First-principles data

r2SCAN+rVV10 gives C$_{12}$H$_{14}$N$_2$O$_2$ [P$\bar{1}$] a shortest H–N distance of 1.01 Å, a shortest C–H distance of 1.08 Å, a shortest C–O distance of 1.25 Å, a shortest C–N distance of 1.34 Å and a closest C–C contact distance of 1.36 Å. r²SCAN predicts that HfNb2Mo [Immm] has a shortest Nb–Mo distance of 2.73 Å and a shortest Hf–Mo distance of 2.88 Å.